Simulation summary

When Va(W)⁰ (next to 2 Ta and 6 W) in TaW₈ [I4/mmm, No. 139] (supercell of 27 atoms) is calculated with r²SCAN+D3(BJ)-ATM (remark: doubtful), the density of states N(E) averaged over approximately E_F ± 0.4 eV is 0.510 states/eV per atom.
We ran HSE06 on half-Heusler AsIrTi and found that its theoretical band gap is 1.7 eV.
We ran vdW-DF2 on Va(Hf)⁰ in Ag₃HfS₄ [P4̄3m, No. 215] (supercell size: 32 atoms, reference: pure elements) (remark: doubtful: it includes the strain energy of another functional's geometry) and found that its ΔE_f is 6.4 eV.
We ran r2SCAN on HK₃O₈Se₂ [C2/m, No. 12] (remark: doubtful) and found that its orientationally averaged effective hole mass (harmonic average) is 3.372 mₑ.